First-principles data

compound	system	method	remark	result
β-Si<sub>3</sub>N<sub>4</sub>(0001) functionalized with 6.0 NH<sub>2</sub> and 6.0 NH per square nanometer	reaction N-SiH(NH2)2* + NH3 → N-Si(NH2)3* + H2 (co-reactant's ligand exchange; following N-H* + SiH2Cl2 → N-SiH2Cl* + HCl and then N-SiH2Cl* + NH3 → N-SiH2(NH2)* + HCl and then N-SiH2(NH2)* + NH3 → N-SiH(NH2)2* + H2; the grafted Si is bonded to one NH of the surface), 1.50 nm² cell	transition-state theory on HSE06-D3(BJ)//r2SCAN+rVV10	r2SCAN+rVV10 missed its lab check on barriers; a higher saddle may lie on the way	log10(k/s⁻¹) from the adsorbed state at 300 °C -2.8; log10(k/s⁻¹) from the adsorbed state at 400 °C -0.8
α-cristobalite SiO<sub>2</sub>(101) with a single-silanol density of 4.9 nm⁻²	reaction O-SiH2(NHtBu)* + NH3 → O-SiH(NH2)(NHtBu)* + H2 (co-reactant's ligand exchange; following O-H* + SiH2(NHtBu)2 → O-SiH2(NHtBu)* + tBuNH2; the grafted Si is bonded to one O of the surface), 1.63 nm² cell	transition-state theory on rev-vdW-DF2//r2SCAN+rVV10	r2SCAN+rVV10 missed its lab check on barriers; a higher saddle may lie on the way	log10(k/s⁻¹) from the adsorbed state at 300 °C -1.2; log10(k/s⁻¹) from the adsorbed state at 400 °C 0.6
otherwise bare InP(110)	reaction SH* → S* + H* (decomposition of an adsorbed fragment; the group's H moves to a surface P atom that is three or more bonds from its site, and its S atom bonds to a surface In atom that is two bonds from its site) at two bonded surface atoms (In-SH and P-H), 1.47 nm² cell	transition-state theory on RPBE//r2SCAN+rVV10	r2SCAN+rVV10 missed its lab check on barriers	log10[k(400 °C)/s⁻¹], starting from the first state of the path 7.7; log10[k(550 °C)/s⁻¹], starting from the first state of the path 8.4; log10[k(700 °C)/s⁻¹], starting from the first state of the path 8.9
otherwise H-terminated Ge(001)-(2×1)	reaction F* + H* → HF(g) (recombinative desorption) at the two atoms of one dimer (Ge-F and Ge-H), 2.56 nm² cell	transition-state theory on RPBE//r2SCAN+rVV10	r2SCAN+rVV10 missed its lab check on barriers	log10 of the rate constant in s⁻¹ at 300 °C -0.5; log10 of the rate constant in s⁻¹ at 400 °C 1.5; log10 of the rate constant in s⁻¹ at 500 °C 3.0